Sr3Pb2Ti6SnO18 (P3m1, no. 156) by a switching path (energies and Berry phases in r2SCAN) -> theoretical polarization switching field 4.4 MV/cm